C₇H₈N₄Se [P2₁, monoclinic] by rVV10 → softest optical mode frequency at q = 0 (negative if unstable) 36.48 cm^-1